DFT results

Formula  Space group  Case  Method  Remark  Result
Mg3NbCo8  P3m1  -  r²SCAN  -  DOS within ~0.4 eV of EF 0.848 states/eV per atom; spin polarization ratio near the Fermi energy -49.18 %; highest spin moment of any atom 1.850 μ_B
Ti3TaMo8  Immm  W-for-Mo substitution (next to 4 Mo, 1 Ta and 3 Ti), substituted fraction x = 1/24  r²SCAN  -  DOS within ~0.4 eV of EF 0.741 states/eV per atom
Hf2Pt3Ni3  P63/mmc  neutral vacant Ni site, simulation box of 48 atoms  r2SCAN+rVV10  -  DOS within ~0.4 eV of EF 0.211 states/eV per atom
Ru3Rh4Co7  P3m1  -  optB86b-vdW  -  DOS within ~0.4 eV of EF 1.198 states/eV per atom; spin polarization ratio near the Fermi energy -13.91 %; highest spin moment of any atom 1.711 μ_B
Y21Se12Cl2  P1  short dopant–dopant distance  r2SCAN+rVV10  -  DOS within ~0.4 eV of EF 0.662 states/eV per atom; pair interaction energy E_int (negative values indicate attraction) 0.070 eV
ordered SnSi2.5Ge0.5C3  R3m  N-for-C substitution (site 4 of 6), substituted fraction x = 1/18  BEEF-vdW  -  DOS within ~0.4 eV of EF 0.126 states/eV per atom
Hf3Ru4Ge  Pmmm  As-for-Ge substitution, substituted fraction x = 1/4  HSE  -  DOS within ~0.4 eV of EF 0.185 states/eV per atom
D019 WCo3  P63/mmc  -  LAK  -  DOS within ~0.4 eV of EF 0.562 states/eV per atom; spin polarization ratio near the Fermi energy -4.42 %; highest spin moment of any atom 0.938 μ_B
NbVAu  Cmmm  -  GGA-PBEsol  -  DOS within ~0.4 eV of EF 0.761 states/eV per atom; Hill-averaged shear modulus GH 63.07 GPa; isotropic Young's modulus in the Voigt–Reuss–Hill (VRH) scheme 171.0 GPa; highest zone-center phonon frequency of the computed cell 273.2 1/cm; mixing energy relative to Nb2Au and V2Au in the Fmmm structure 21.41 meV atom⁻¹; Voigt-Reuss-Hill Poisson ratio ν_VRH 0.355
ordered AlP0.5As0.5  R-3m  Sb-for-As substitution, doped with 25% antimony  r2SCAN+SOC  -  DOS within ~0.4 eV of EF 0.246 states/eV per atom
ZrMo2SiC4  P3m1  -  HISS  -  DOS within ~0.4 eV of EF 0.222 states/eV per atom
PdAu  R-3m  Ag-for-Au substitution, substituted fraction x = 1/16  r²SCAN  -  DOS within ~0.4 eV of EF 0.677 states/eV per atom
Sc3Bi2Se  C2/m  neutral vacant Se site, simulation box of 36 atoms  GGA-PBEsol  -  DOS within ~0.4 eV of EF 0.477 states/eV per atom
Y8GaAl2  P-1  neutral Al self-interstitial, simulation box of 33 atoms  HSE  -  DOS within ~0.4 eV of EF 0.710 states/eV per atom
Hf3TaS2Se6  P2/m  neutral Hf vacancy (next to 4 S and 2 Se), 36-atom cell  HSE06+D3(BJ)  doubtful: the cell, or its vacuum, may be too small for this result  DOS within ~0.4 eV of EF 0.124 states/eV per atom
Zr6FeSi2  P31m  neutral vacant Zr site (14-fold site), simulation box of 27 atoms  DFT-LDA  -  DOS within ~0.4 eV of EF 1.010 states/eV per atom